Relaxed structures from a DFT study of SiI2OCH(CH2N(CH3)2)(CH3) adsorbed on Ni/Si-terminated NiSi(111) precovered with 10.4 O per nm²

They can include metastable forms and reference structures, such as a clean host or a free molecule. Learned potentials proposed many of the starting structures, and made any amorphous part.

A slab (Ni56O16Si64), relaxed in rev-vdW-DF2 with the first 68 atoms held:
136
Lattice="12.7812 0 0 -2.3901 12.0786 0 0 0 25" pbc="T T F"
Si 12.391 1.375 6
Si 5.402 4.395 6
Si 11.195 7.415 6
Si 4.207 10.434 6
Ni 7.761 0.351 6.214
Ni 0.773 3.371 6.214
Ni 6.566 6.391 6.214
Ni -0.422 9.41 6.214
Si 2.795 2.331 6.349
Si 8.588 5.351 6.349
Si 1.6 8.37 6.349
Si 7.393 11.39 6.349
Si 8.068 2.721 6.425
Si 1.08 5.741 6.425
Si 6.873 8.76 6.425
Si -0.115 11.78 6.425
Ni 10.09 1.681 6.56
Ni 3.102 4.701 6.56
Ni 8.895 7.721 6.56
Ni 1.907 10.74 6.56
Si 5.46 0.657 6.774
Si 11.253 3.677 6.774
Si 4.265 6.697 6.774
Si 10.058 9.716 6.774
Ni 4.741 2.824 7.511
Ni 10.534 5.844 7.511
Ni 3.546 8.863 7.511
Ni 9.339 11.883 7.511
Ni 1.213 1.257 7.78
Ni 7.007 4.277 7.78
Ni 0.018 7.296 7.78
Ni 5.811 10.316 7.78
Si 7.483 0.404 8.517
Si 0.494 3.424 8.517
Si 6.288 6.443 8.517
Si -0.701 9.463 8.517
Ni 8.646 2.4 8.731
Ni 1.658 5.42 8.731
Ni 7.451 8.439 8.731
Ni 0.463 11.459 8.731
Si 10.668 1.36 8.866
Si 3.16 1.75 8.942
Si 3.68 4.379 8.866
Si 8.953 4.77 8.942
Si 9.473 7.399 8.866
Si 1.965 7.789 8.942
Si 2.485 10.419 8.866
Si 7.758 10.809 8.942
Ni 5.182 0.71 9.077
Ni 10.975 3.73 9.077
Ni 3.987 6.749 9.077
Ni 9.78 9.769 9.077
Si 6.345 2.706 9.291
Si -0.643 5.725 9.291
Si 5.15 8.745 9.291
Si -1.838 11.765 9.291
Ni -0.167 1.853 10.028
Ni 5.627 4.873 10.028
Ni -1.362 7.892 10.028
Ni 4.432 10.912 10.028
Ni 9.087 0.286 10.296
Ni 2.099 3.305 10.296
Ni 7.892 6.325 10.296
Ni 0.903 9.345 10.296
Si 8.368 2.453 11.033
Si 1.38 5.472 11.033
Si 7.173 8.492 11.033
Si 0.185 11.512 11.033
Ni 2.568 7.48 11.223
Ni 3.764 1.415 11.275
Ni 9.543 4.483 11.288
Ni 8.344 10.527 11.33
Si 11.044 0.794 11.38
Si 11.538 3.424 11.42
Si 4.552 6.417 11.401
Si 10.355 9.442 11.399
Si 5.766 0.349 11.522
Ni 6.088 2.675 11.533
Si 4.095 3.712 11.464
Si 9.861 6.804 11.516
Ni 4.887 8.724 11.519
Si 2.875 9.815 11.453
Ni -0.912 5.74 11.554
Si 1.503 1.716 11.713
Si 7.24 4.709 11.703
Si 6.01 10.765 11.729
Ni -2.076 11.792 11.653
Si 0.259 7.733 11.752
Ni 7.705 0.851 12.57
Ni 0.63 3.909 12.649
Ni -0.484 9.901 12.614
Ni 6.469 6.871 12.663
Ni 9.893 2.295 12.783
Ni 2.919 5.169 12.787
Ni 1.752 11.327 12.792
Ni 8.721 8.353 12.859
Ni 11.528 0.419 13.525
Si 1.957 7.046 13.471
Si 8.947 4.165 13.611
Ni 3.546 9.679 13.633
Si 7.833 10.328 13.672
Ni 0.84 1.684 13.759
Ni 4.574 3.49 13.757
Ni 6.72 4.507 13.8
Ni 10.428 6.609 13.766
Si 3.053 0.933 13.878
Si 4.762 5.717 13.868
Ni -0.24 7.74 13.927
Ni 5.599 10.789 13.851
Si 11.688 2.667 13.965
Si 10.626 8.857 13.973
Si -1.725 11.389 14.029
Si 9.234 0.695 14.296
Si 2.211 3.56 14.316
Si 8.059 6.718 14.32
Si 1.099 9.485 14.419
O 2.359 8.289 14.559
Si 6.893 1.48 14.682
O 6.215 2.967 14.758
Si 0.001 4.779 14.812
O 9.111 5.438 14.803
Si 5.82 7.806 14.764
Si 2.64 11.368 14.814
O 1.822 0.224 14.869
O 3.325 2.337 14.853
O 5.175 9.288 14.878
O 7.959 11.586 14.908
O -0.655 6.244 15.004
O 10.495 10.163 15.03
O 4.679 6.689 15.222
O 11.611 3.693 15.279
O 5.852 0.483 15.543
O 8.339 1.347 15.54
O 1.44 4.367 15.573
O 7.235 7.428 15.59
O 1.563 10.48 15.727

A slab (Ni56O16Si64), relaxed in rev-vdW-DF2 with the first 68 atoms held:
136
Lattice="12.7812 0 0 -2.3901 12.0786 0 0 0 25" pbc="T T F"
Si 12.391 1.375 6
Si 5.402 4.395 6
Si 11.195 7.415 6
Si 4.207 10.434 6
Ni 7.761 0.351 6.214
Ni 0.773 3.371 6.214
Ni 6.566 6.391 6.214
Ni -0.422 9.41 6.214
Si 2.795 2.331 6.349
Si 8.588 5.351 6.349
Si 1.6 8.37 6.349
Si 7.393 11.39 6.349
Si 8.068 2.721 6.425
Si 1.08 5.741 6.425
Si 6.873 8.76 6.425
Si -0.115 11.78 6.425
Ni 10.09 1.681 6.56
Ni 3.102 4.701 6.56
Ni 8.895 7.721 6.56
Ni 1.907 10.74 6.56
Si 5.46 0.657 6.774
Si 11.253 3.677 6.774
Si 4.265 6.697 6.774
Si 10.058 9.716 6.774
Ni 4.741 2.824 7.511
Ni 10.534 5.844 7.511
Ni 3.546 8.863 7.511
Ni 9.339 11.883 7.511
Ni 1.213 1.257 7.78
Ni 7.007 4.277 7.78
Ni 0.018 7.296 7.78
Ni 5.811 10.316 7.78
Si 7.483 0.404 8.517
Si 0.494 3.424 8.517
Si 6.288 6.443 8.517
Si -0.701 9.463 8.517
Ni 8.646 2.4 8.731
Ni 1.658 5.42 8.731
Ni 7.451 8.439 8.731
Ni 0.463 11.459 8.731
Si 10.668 1.36 8.866
Si 3.16 1.75 8.942
Si 3.68 4.379 8.866
Si 8.953 4.77 8.942
Si 9.473 7.399 8.866
Si 1.965 7.789 8.942
Si 2.485 10.419 8.866
Si 7.758 10.809 8.942
Ni 5.182 0.71 9.077
Ni 10.975 3.73 9.077
Ni 3.987 6.749 9.077
Ni 9.78 9.769 9.077
Si 6.345 2.706 9.291
Si -0.643 5.725 9.291
Si 5.15 8.745 9.291
Si -1.838 11.765 9.291
Ni -0.167 1.853 10.028
Ni 5.627 4.873 10.028
Ni -1.362 7.892 10.028
Ni 4.432 10.912 10.028
Ni 9.087 0.286 10.296
Ni 2.099 3.305 10.296
Ni 7.892 6.325 10.296
Ni 0.903 9.345 10.296
Si 8.368 2.453 11.033
Si 1.38 5.472 11.033
Si 7.173 8.492 11.033
Si 0.185 11.512 11.033
Ni 9.539 4.456 11.218
Ni 2.554 7.477 11.239
Ni 8.338 10.529 11.314
Si 11.029 0.824 11.368
Ni 3.715 1.438 11.37
Si 4.081 3.766 11.399
Si 4.543 6.413 11.432
Si 10.348 9.43 11.416
Si 2.879 9.81 11.44
Si 5.779 0.358 11.47
Si 11.54 3.403 11.513
Ni -0.921 5.729 11.522
Si 9.867 6.756 11.534
Ni 4.887 8.727 11.516
Ni 6.096 2.692 11.638
Ni -2.085 11.783 11.624
Si 7.29 4.712 11.71
Si 1.412 1.763 11.78
Si 0.235 7.739 11.767
Si 5.968 10.787 11.804
Ni 7.728 0.889 12.589
Ni 0.669 3.957 12.552
Ni 6.452 6.883 12.62
Ni -0.471 9.901 12.624
Ni 9.937 2.324 12.774
Ni 2.909 5.245 12.764
Ni 8.725 8.262 12.845
Ni 1.765 11.356 12.758
Ni 11.474 0.37 13.475
Si 1.95 7.111 13.506
Si 7.708 10.137 13.548
Ni 4.546 3.365 13.57
Ni 3.588 9.69 13.602
Si 2.973 0.986 13.795
Ni 0.566 1.867 13.797
Ni 6.621 4.61 13.752
Ni 10.384 6.628 13.876
Si 8.803 3.857 13.951
Si 4.693 5.613 13.971
Ni -0.237 7.725 13.957
Si 10.614 8.861 13.96
Ni 5.497 10.897 13.98
Si -1.782 11.434 14.008
Si 6.405 2.09 14.064
Si 2.16 3.631 14.25
Si 8.021 6.536 14.301
Si 9.252 0.559 14.447
Si 1.184 9.674 14.414
O 2.343 8.387 14.567
Si 11.052 2.253 14.748
Si -0.099 4.59 14.705
Si 5.808 7.779 14.743
O 8.002 11.309 14.745
Si 2.858 11.578 14.691
O 1.787 0.262 14.787
O 3.237 2.388 14.767
O 9.109 5.299 14.848
O -0.719 6.097 14.82
O 7.522 3.136 14.866
O 5.202 9.27 14.902
O 10.525 10.169 15.005
O 5.824 0.962 15.211
O 4.627 6.712 15.221
O 11.58 3.62 15.489
O 1.365 4.369 15.519
O 7.22 7.336 15.542
O 9.857 1.537 15.698
O 1.79 10.708 15.661

A slab (Ni56O16Si64), relaxed in rev-vdW-DF2 with the first 68 atoms held:
136
Lattice="12.7812 0 0 -2.3901 12.0786 0 0 0 25" pbc="T T F"
Si 12.391 1.375 6
Si 5.402 4.395 6
Si 11.195 7.415 6
Si 4.207 10.434 6
Ni 7.761 0.351 6.214
Ni 0.773 3.371 6.214
Ni 6.566 6.391 6.214
Ni -0.422 9.41 6.214
Si 2.795 2.331 6.349
Si 8.588 5.351 6.349
Si 1.6 8.37 6.349
Si 7.393 11.39 6.349
Si 8.068 2.721 6.425
Si 1.08 5.741 6.425
Si 6.873 8.76 6.425
Si -0.115 11.78 6.425
Ni 10.09 1.681 6.56
Ni 3.102 4.701 6.56
Ni 8.895 7.721 6.56
Ni 1.907 10.74 6.56
Si 5.46 0.657 6.774
Si 11.253 3.677 6.774
Si 4.265 6.697 6.774
Si 10.058 9.716 6.774
Ni 4.741 2.824 7.511
Ni 10.534 5.844 7.511
Ni 3.546 8.863 7.511
Ni 9.339 11.883 7.511
Ni 1.213 1.257 7.78
Ni 7.007 4.277 7.78
Ni 0.018 7.296 7.78
Ni 5.811 10.316 7.78
Si 7.483 0.404 8.517
Si 0.494 3.424 8.517
Si 6.288 6.443 8.517
Si -0.701 9.463 8.517
Ni 8.646 2.4 8.731
Ni 1.658 5.42 8.731
Ni 7.451 8.439 8.731
Ni 0.463 11.459 8.731
Si 10.668 1.36 8.866
Si 3.16 1.75 8.942
Si 3.68 4.379 8.866
Si 8.953 4.77 8.942
Si 9.473 7.399 8.866
Si 1.965 7.789 8.942
Si 2.485 10.419 8.866
Si 7.758 10.809 8.942
Ni 5.182 0.71 9.077
Ni 10.975 3.73 9.077
Ni 3.987 6.749 9.077
Ni 9.78 9.769 9.077
Si 6.345 2.706 9.291
Si -0.643 5.725 9.291
Si 5.15 8.745 9.291
Si -1.838 11.765 9.291
Ni -0.167 1.853 10.028
Ni 5.627 4.873 10.028
Ni -1.362 7.892 10.028
Ni 4.432 10.912 10.028
Ni 9.087 0.286 10.296
Ni 2.099 3.305 10.296
Ni 7.892 6.325 10.296
Ni 0.903 9.345 10.296
Si 8.368 2.453 11.033
Si 1.38 5.472 11.033
Si 7.173 8.492 11.033
Si 0.185 11.512 11.033
Ni 9.559 4.451 11.188
Ni 8.361 10.535 11.245
Ni 3.777 1.444 11.3
Ni 2.521 7.489 11.266
Si 11.064 0.754 11.432
Si 11.582 3.427 11.392
Si 4.57 6.429 11.382
Si 10.364 9.472 11.392
Si 5.769 0.352 11.544
Ni 6.096 2.689 11.533
Si 4.085 3.769 11.47
Si 9.866 6.771 11.457
Ni 4.893 8.734 11.491
Si 2.852 9.845 11.494
Ni -2.085 11.779 11.546
Ni -0.892 5.733 11.563
Si 1.472 1.707 11.722
Si 7.261 4.698 11.737
Si 0.222 7.761 11.756
Si 6.025 10.786 11.778
Ni 7.72 0.897 12.622
Ni 6.497 6.901 12.636
Ni 0.692 3.88 12.695
Ni 8.691 8.334 12.729
Ni -0.514 9.894 12.665
Ni 9.951 2.287 12.762
Ni 2.941 5.31 12.832
Ni 1.736 11.326 12.891
Si 9.257 4.376 13.516
Ni 3.724 9.251 13.526
Si 7.777 10.248 13.538
Ni 11.627 0.472 13.635
Si 3.242 1.181 13.622
Ni 4.822 3.566 13.649
Si 2.469 7.419 13.607
Ni 10.414 6.36 13.708
Ni 1.006 1.572 13.832
Si 10.566 8.675 13.821
Si 11.786 2.71 13.887
Ni 7.021 4.738 13.926
Si 4.857 5.759 13.87
Ni -0.273 7.6 13.905
Ni 5.522 10.8 13.913
Si 8.238 6.677 14.232
Si 9.28 0.733 14.293
Si 2.319 3.708 14.321
Si 3.37 11.466 14.515
Si 7.041 1.755 14.723
Si 1.307 9.927 14.719
O 3.447 2.491 14.766
Si 6.012 7.729 14.826
O 1.428 8.192 14.752
Si -1.239 10.734 14.764
O 7.879 11.482 14.787
O 0.451 0.114 14.869
O 6.428 3.251 14.876
Si 0.057 4.708 14.905
O 5.289 9.174 14.876
O -0.676 6.13 15.038
O 10.395 9.605 15.194
O 4.903 6.59 15.329
O 5.883 0.785 15.383
O 11.767 3.519 15.352
O 8.482 1.465 15.554
O 1.529 4.385 15.632
O 7.468 7.404 15.565
O 2.684 10.349 15.567
O 0.081 10.456 15.706

A slab (C5H12I2NNi56O17Si65), relaxed in rev-vdW-DF2 with the first 68 atoms held:
158
Lattice="12.7812 0 0 -2.3901 12.0786 0 0 0 27.5" pbc="T T F"
Si 12.391 1.375 6
Si 5.402 4.395 6
Si 11.195 7.415 6
Si 4.207 10.434 6
Ni 7.761 0.351 6.214
Ni 0.773 3.371 6.214
Ni 6.566 6.391 6.214
Ni -0.422 9.41 6.214
Si 2.795 2.331 6.349
Si 8.588 5.351 6.349
Si 1.6 8.37 6.349
Si 7.393 11.39 6.349
Si 8.068 2.721 6.425
Si 1.08 5.741 6.425
Si 6.873 8.76 6.425
Si -0.115 11.78 6.425
Ni 10.09 1.681 6.56
Ni 3.102 4.701 6.56
Ni 8.895 7.721 6.56
Ni 1.907 10.74 6.56
Si 5.46 0.657 6.774
Si 11.253 3.677 6.774
Si 4.265 6.697 6.774
Si 10.058 9.716 6.774
Ni 4.741 2.824 7.511
Ni 10.534 5.844 7.511
Ni 3.546 8.863 7.511
Ni 9.339 11.883 7.511
Ni 1.213 1.257 7.78
Ni 7.007 4.277 7.78
Ni 0.018 7.296 7.78
Ni 5.811 10.316 7.78
Si 7.483 0.404 8.517
Si 0.494 3.424 8.517
Si 6.288 6.443 8.517
Si -0.701 9.463 8.517
Ni 8.646 2.4 8.731
Ni 1.658 5.42 8.731
Ni 7.451 8.439 8.731
Ni 0.463 11.459 8.731
Si 10.668 1.36 8.866
Si 3.16 1.75 8.942
Si 3.68 4.379 8.866
Si 8.953 4.77 8.942
Si 9.473 7.399 8.866
Si 1.965 7.789 8.942
Si 2.485 10.419 8.866
Si 7.758 10.809 8.942
Ni 5.182 0.71 9.077
Ni 10.975 3.73 9.077
Ni 3.987 6.749 9.077
Ni 9.78 9.769 9.077
Si 6.345 2.706 9.291
Si -0.643 5.725 9.291
Si 5.15 8.745 9.291
Si -1.838 11.765 9.291
Ni -0.167 1.853 10.028
Ni 5.627 4.873 10.028
Ni -1.362 7.892 10.028
Ni 4.432 10.912 10.028
Ni 9.087 0.286 10.296
Ni 2.099 3.305 10.296
Ni 7.892 6.325 10.296
Ni 0.903 9.345 10.296
Si 8.368 2.453 11.033
Si 1.38 5.472 11.033
Si 7.173 8.492 11.033
Si 0.185 11.512 11.033
Ni 3.753 1.426 11.18
Ni 9.482 4.465 11.188
Ni 8.311 10.532 11.211
Ni 2.51 7.509 11.327
Si 5.778 0.402 11.379
Si 11.498 3.428 11.405
Si 4.024 3.724 11.4
Si 10.384 9.521 11.434
Si 2.867 9.837 11.43
Si 11.027 0.831 11.491
Ni -0.929 5.743 11.501
Si 4.459 6.361 11.457
Si 9.758 6.73 11.517
Ni 6.047 2.691 11.556
Ni -2.1 11.823 11.617
Ni 4.882 8.764 11.657
Si 1.584 1.67 11.837
Si 6.056 10.782 11.832
Si 7.261 4.713 11.857
Si 0.267 7.819 11.905
Ni 0.714 3.731 12.348
Ni 6.383 6.815 12.334
Ni 7.771 0.85 12.517
Ni 2.916 5.171 12.67
Ni -0.443 10.08 12.678
Ni 1.829 11.377 12.663
Ni 8.716 8.548 12.784
Ni 9.902 2.502 12.873
Ni 11.067 7.862 12.872
Ni 5.355 4.586 13.128
Ni 3.453 2.745 13.55
Si 2.092 7.772 13.634
Si 8.091 10.591 13.605
Ni 11.604 0.472 13.704
Ni 3.416 9.646 13.707
Ni 1.042 1.896 13.94
Si 5.901 2.317 13.903
Si 11.802 3.421 13.947
Si 8.387 3.837 13.896
Si 3.777 11.963 13.853
Si 5.484 8.375 13.991
O 7.195 7.629 14.104
Si 9.406 0.724 14.211
O 1.96 6.149 14.152
Ni 5.77 10.787 14.161
Si -1.726 11.174 14.264
Ni 0.114 8.465 14.461
O 8.779 5.286 14.606
O -0.605 4.861 14.677
Si 9.955 8.565 14.689
O 7.177 3.043 14.78
O 12.178 2.125 14.88
Si 1.522 10.209 14.885
O 4.751 7.27 15.024
Si 2.895 1.138 15.118
Si 5.266 5.667 15.147
O 1.417 0.271 15.241
Si 0.74 5.644 15.246
Si 7.965 6.579 15.194
O 1.453 11.878 15.252
O 10.623 9.921 15.382
Si 3.048 3.731 15.586
O 0.252 7.057 15.829
O 9.166 7.569 15.775
O 1.635 4.496 16.029
O 6.706 5.932 16.014
O 4.253 4.764 16.108
H 5.804 0.137 16.26
O 3.062 2.225 16.387
Si 5.901 10.907 16.391
I 9.628 1.227 16.792
H 2.205 7.86 16.779
H 3.662 8.904 16.761
N 1.797 9.92 16.967
H 0.089 8.653 17.142
C 2.681 8.746 17.215
H -0.261 10.416 17.259
C 3.497 11.903 17.315
C 0.439 9.614 17.53
O 4.657 11.073 17.465
C 2.259 11.13 17.74
H 1.42 11.837 17.748
I 7.292 9.408 17.793
H 6.87 1.673 17.875
H 5.105 1.694 18.073
C 6.005 1.073 18.183
H 2.798 8.6 18.301
H 0.518 9.559 18.628
H 2.416 10.786 18.779
H 6.128 0.794 19.241

A slab (C5H12I2NNi56O17Si65), relaxed in rev-vdW-DF2 with the first 68 atoms held:
158
Lattice="12.7812 0 0 -2.3901 12.0786 0 0 0 27.5" pbc="T T F"
Si 12.391 1.375 6
Si 5.402 4.395 6
Si 11.195 7.415 6
Si 4.207 10.434 6
Ni 7.761 0.351 6.214
Ni 0.773 3.371 6.214
Ni 6.566 6.391 6.214
Ni -0.422 9.41 6.214
Si 2.795 2.331 6.349
Si 8.588 5.351 6.349
Si 1.6 8.37 6.349
Si 7.393 11.39 6.349
Si 8.068 2.721 6.425
Si 1.08 5.741 6.425
Si 6.873 8.76 6.425
Si -0.115 11.78 6.425
Ni 10.09 1.681 6.56
Ni 3.102 4.701 6.56
Ni 8.895 7.721 6.56
Ni 1.907 10.74 6.56
Si 5.46 0.657 6.774
Si 11.253 3.677 6.774
Si 4.265 6.697 6.774
Si 10.058 9.716 6.774
Ni 4.741 2.824 7.511
Ni 10.534 5.844 7.511
Ni 3.546 8.863 7.511
Ni 9.339 11.883 7.511
Ni 1.213 1.257 7.78
Ni 7.007 4.277 7.78
Ni 0.018 7.296 7.78
Ni 5.811 10.316 7.78
Si 7.483 0.404 8.517
Si 0.494 3.424 8.517
Si 6.288 6.443 8.517
Si -0.701 9.463 8.517
Ni 8.646 2.4 8.731
Ni 1.658 5.42 8.731
Ni 7.451 8.439 8.731
Ni 0.463 11.459 8.731
Si 10.668 1.36 8.866
Si 3.16 1.75 8.942
Si 3.68 4.379 8.866
Si 8.953 4.77 8.942
Si 9.473 7.399 8.866
Si 1.965 7.789 8.942
Si 2.485 10.419 8.866
Si 7.758 10.809 8.942
Ni 5.182 0.71 9.077
Ni 10.975 3.73 9.077
Ni 3.987 6.749 9.077
Ni 9.78 9.769 9.077
Si 6.345 2.706 9.291
Si -0.643 5.725 9.291
Si 5.15 8.745 9.291
Si -1.838 11.765 9.291
Ni -0.167 1.853 10.028
Ni 5.627 4.873 10.028
Ni -1.362 7.892 10.028
Ni 4.432 10.912 10.028
Ni 9.087 0.286 10.296
Ni 2.099 3.305 10.296
Ni 7.892 6.325 10.296
Ni 0.903 9.345 10.296
Si 8.368 2.453 11.033
Si 1.38 5.472 11.033
Si 7.173 8.492 11.033
Si 0.185 11.512 11.033
Ni 9.522 4.463 11.136
Ni 3.769 1.399 11.157
Ni 8.364 10.505 11.216
Si 5.806 0.408 11.438
Si 11.013 0.807 11.431
Si 11.464 3.41 11.447
Si 4.03 3.673 11.361
Si 2.877 9.831 11.433
Ni -0.972 5.722 11.511
Si 4.412 6.387 11.534
Si 9.86 6.812 11.473
Si 10.455 9.447 11.503
Ni 6.122 2.727 11.625
Ni 2.464 7.545 11.61
Ni 4.902 8.757 11.554
Ni -2.086 11.809 11.597
Si 6.048 10.748 11.736
Si 1.559 1.693 11.795
Si 7.196 4.8 11.863
Si 0.021 7.935 11.902
Ni 6.365 6.872 12.398
Ni 7.839 0.806 12.547
Ni 0.68 3.75 12.484
Ni 2.843 5.088 12.683
Ni 8.806 8.475 12.703
Ni 1.808 11.368 12.669
Ni -0.464 10.082 12.792
Ni 9.923 2.299 12.998
O 8.423 4.96 12.994
Ni 5.226 4.588 13.053
Ni 0.734 6.27 13.203
Ni 3.383 2.573 13.428
Ni 11.059 7.451 13.449
Ni 3.646 9.583 13.541
Si 8.13 10.553 13.514
Ni 11.58 0.51 13.62
Ni 1.037 1.794 13.924
Si 6.262 2.644 13.933
Si 11.832 2.852 13.929
Si 3.86 11.832 13.851
Si 2.352 7.463 14.005
Ni 5.879 10.534 13.963
Si 8.9 3.957 14.239
Si -1.822 11.416 14.21
O 7.958 7.568 14.269
Si 6.32 8.176 14.343
Si 9.414 0.484 14.366
O 5.917 1.192 14.726
Si 0.736 4.645 14.679
Si 1.07 10.132 14.669
O 2.27 8.941 14.829
O 7.466 3.337 14.851
Si 4.823 5.813 14.924
O 3.379 6.631 14.943
Si -1.273 8.985 14.874
Si 9.404 6.848 14.953
Si 3.164 0.942 15.122
O 1.541 0.372 15.213
O -0.695 3.913 15.214
O 9.363 5.197 15.254
O 10.421 10.193 15.273
O 1.535 11.562 15.439
Si 3.342 3.499 15.5
O 5.798 7.05 15.477
O 1.867 4.216 15.8
O 0.049 9.377 15.772
O 4.511 4.57 16.015
H 6.452 10.557 16.26
O 3.407 2.046 16.352
N 9.392 0.517 16.46
H 7.268 0.613 16.649
H 11.496 0.899 16.561
H 8.073 2.198 16.551
H 10.454 2.347 16.585
C 10.556 1.314 16.945
H 9.13 10.896 16.874
C 8.148 1.188 16.96
O 8.129 9.108 17.035
C 6.957 11.176 17.022
Si 8.973 7.696 17.147
C 8.275 10.488 17.432
H 6.293 11.211 17.899
H 10.565 1.328 18.044
H 8.195 1.229 18.058
I 11.195 7.889 18.254
I 7.602 6.121 18.487
C 8.508 10.59 18.934
H 9.456 10.12 19.22
H 8.544 11.642 19.251
H 7.687 10.095 19.475

A slab (Ni56O16Si64), relaxed in rev-vdW-DF2 with the first 68 atoms held:
136
Lattice="12.7812 0 0 -2.3901 12.0786 0 0 0 27.5" pbc="T T F"
Si 12.391 1.375 6
Si 5.402 4.395 6
Si 11.195 7.415 6
Si 4.207 10.434 6
Ni 7.761 0.351 6.214
Ni 0.773 3.371 6.214
Ni 6.566 6.391 6.214
Ni -0.422 9.41 6.214
Si 2.795 2.331 6.349
Si 8.588 5.351 6.349
Si 1.6 8.37 6.349
Si 7.393 11.39 6.349
Si 8.068 2.721 6.425
Si 1.08 5.741 6.425
Si 6.873 8.76 6.425
Si -0.115 11.78 6.425
Ni 10.09 1.681 6.56
Ni 3.102 4.701 6.56
Ni 8.895 7.721 6.56
Ni 1.907 10.74 6.56
Si 5.46 0.657 6.774
Si 11.253 3.677 6.774
Si 4.265 6.697 6.774
Si 10.058 9.716 6.774
Ni 4.741 2.824 7.511
Ni 10.534 5.844 7.511
Ni 3.546 8.863 7.511
Ni 9.339 11.883 7.511
Ni 1.213 1.257 7.78
Ni 7.007 4.277 7.78
Ni 0.018 7.296 7.78
Ni 5.811 10.316 7.78
Si 7.483 0.404 8.517
Si 0.494 3.424 8.517
Si 6.288 6.443 8.517
Si -0.701 9.463 8.517
Ni 8.646 2.4 8.731
Ni 1.658 5.42 8.731
Ni 7.451 8.439 8.731
Ni 0.463 11.459 8.731
Si 10.668 1.36 8.866
Si 3.16 1.75 8.942
Si 3.68 4.379 8.866
Si 8.953 4.77 8.942
Si 9.473 7.399 8.866
Si 1.965 7.789 8.942
Si 2.485 10.419 8.866
Si 7.758 10.809 8.942
Ni 5.182 0.71 9.077
Ni 10.975 3.73 9.077
Ni 3.987 6.749 9.077
Ni 9.78 9.769 9.077
Si 6.345 2.706 9.291
Si -0.643 5.725 9.291
Si 5.15 8.745 9.291
Si -1.838 11.765 9.291
Ni -0.167 1.853 10.028
Ni 5.627 4.873 10.028
Ni -1.362 7.892 10.028
Ni 4.432 10.912 10.028
Ni 9.087 0.286 10.296
Ni 2.099 3.305 10.296
Ni 7.892 6.325 10.296
Ni 0.903 9.345 10.296
Si 8.368 2.453 11.033
Si 1.38 5.472 11.033
Si 7.173 8.492 11.033
Si 0.185 11.512 11.033
Ni 3.749 1.383 11.132
Ni 9.507 4.431 11.103
Ni 8.361 10.475 11.194
Si 5.764 0.394 11.436
Si 11.003 0.794 11.436
Si 11.461 3.389 11.431
Si 4.059 3.644 11.354
Si 9.861 6.788 11.412
Si 2.857 9.841 11.425
Ni -0.973 5.689 11.499
Si 4.387 6.376 11.538
Ni 4.87 8.769 11.525
Si 10.425 9.424 11.502
Ni 2.463 7.545 11.627
Ni -2.104 11.784 11.606
Ni 6.14 2.731 11.67
Si 1.533 1.671 11.777
Si 6.035 10.751 11.784
Si 0.073 7.908 11.881
Si 7.362 4.877 11.986
Ni 6.366 6.897 12.351
Ni 7.763 0.851 12.481
Ni 0.672 3.72 12.469
Ni 2.854 5.005 12.68
Ni 8.76 8.412 12.707
Ni 1.785 11.365 12.685
Ni -0.503 10.04 12.791
Ni 9.899 2.342 12.947
Ni 5.307 4.653 12.945
Ni 0.756 6.231 13.193
Ni 11.073 7.435 13.318
Ni 3.325 2.487 13.361
O 8.406 5.166 13.407
Ni 3.563 9.538 13.521
Si 8.11 10.519 13.489
Ni 11.507 0.509 13.635
Ni 0.996 1.75 13.908
Si 6.481 2.403 13.923
Si 11.813 2.831 13.93
Si 3.915 11.741 13.88
Si 2.362 7.418 14.026
Ni 5.898 10.396 14.01
Si 9.276 0.443 14.245
Si -1.891 11.384 14.21
Si 8.949 3.84 14.422
Si 9.396 6.399 14.357
Si 6.59 8.012 14.395
O 8.26 7.615 14.647
Si 0.759 4.611 14.666
Si 0.938 10.025 14.698
O 5.921 1.066 14.781
O 2.186 8.894 14.836
Si 4.855 5.778 14.858
Si -1.422 8.918 14.853
O 7.503 3.213 14.958
O 3.474 6.686 14.956
Si 3.124 0.863 15.085
O 1.49 0.328 15.191
O -0.666 3.884 15.198
O 10.298 10.151 15.23
Si 3.34 3.432 15.425
O 9.541 5.088 15.403
O 5.96 6.867 15.448
O 1.452 11.463 15.401
O 1.901 4.195 15.774
O -0.099 9.255 15.781
O 4.55 4.481 15.872
O 3.401 1.986 16.282
